TiO(NO3)2 in Cmc21 was studied in r2SCAN+rVV10, where its magnetization M equals 0.00 μ_B/atom.

Within r2SCAN+rVV10, the (131) surface of Cd3O2Se in Cmcm (remark: perhaps lowered by a distortion) is found to have a surface energy of 0.50 J/m^2.

Within isotropic Eliashberg theory in r2SCAN, ZnGa7 in Pm (spin-orbit: if heavy) is found to have a superconducting transition temperature from isotropic Eliashberg theory of 0.2 K.

Within HSE, Cu5AgAl6Si11P20Se4 in P1, no. 1 is found to have a calculated bandgap energy of 2.01 eV.